Simulation summary

Task: estimate the PW91 result for Cu(111) surface (16.4 Å film).
Answer: average DOS within approximately ±0.2 eV of the Fermi level 0.309 states/eV per atom

Q: What does PW91 give for NiLaSi(110) surface (I4_1md, tetragonal) (4.4 Å film)?
A: The average DOS within approximately ±0.2 eV of the Fermi level is 0.886 states/eV per atom.

Task: estimate the GGA-PBE result for Zr2HfN3(001) surface (Immm, orthorhombic) (19.4 Å film).
Answer: average DOS within approximately ±0.2 eV of the Fermi level 0.417 states/eV per atom

Task: estimate the GGA-PBEsol result for the (110) surface of TiSiGe (F222) (8.4 Å film).
Answer: average DOS within approximately ±0.2 eV of the Fermi level 0.566 states/eV per atom

Task: estimate the GGA-PBE result for Ni3In2Bi2 (C2/m).
Answer: average DOS within approximately ±0.2 eV of the Fermi level 0.543 states/eV per atom

Task: estimate the GGA-PBEsol result for a (10-10) film of ScAgGe (about 8 Å thick (on the ordered crystal's own axes), with Au for the outermost Ag).
Answer: average DOS within approximately ±0.2 eV of the Fermi level 0.512 states/eV per atom

Task: estimate the LDA result for a free-standing 2D crystal of NbSe2 (P6_3/mmc, hexagonal) (1 layer).
Answer: average DOS within approximately ±0.2 eV of the Fermi level 0.888 states/eV per atom

Task: estimate the GGA-PBEsol result for Bi2Se(10-10) surface (P-3m1, trigonal) (10.8 Å film) (remark: doubtful).
Answer: average DOS within approximately ±0.2 eV of the Fermi level 0.253 states/eV per atom

Q: What does GGA-PBE give for ordered Hf0.5Ti0.5Si(010) surface (Pmc2_1, orthorhombic) (15.4 Å film)?
A: The average DOS within approximately ±0.2 eV of the Fermi level is 0.618 states/eV per atom.

Q: What does GGA-PBEsol give for NbTi2CN2(010) surface (Imm2, orthorhombic) (8.6 Å film) (remark: doubtful)?
A: The average DOS within approximately ±0.2 eV of the Fermi level is 0.474 states/eV per atom.

Q: What does optB88-vdW give for the (010) surface of SrHfRu4Si4 (C2/m) (8.3 Å film)?
A: The average DOS within approximately ±0.2 eV of the Fermi level is 0.697 states/eV per atom.

Q: What does GGA-PBEsol give for CuCoSi2(010) surface (Pmn2_1, orthorhombic) (15.5 Å film)?
A: The average DOS within approximately ±0.2 eV of the Fermi level is 0.406 states/eV per atom.